Simulation summary

crystal  case  functional  remark  lowest single-hop barrier for proton transfer to another O, charge +1 [eV]
interstitial H in amorphous InGaZnO4 (cooling rate of 270 × 10¹² K/s)  average over 5 sites with 1 In and 2 Zn in the first cation shell of the hydroxyl O  HSE06 hybrid DFT  a learned potential made the glass; not checked against measurements  0.87